crystal, theory, remark, top zone-centre optical mode [cm⁻¹]
B1 VC, DFT (r2SCAN), without LO-TO splitting, 535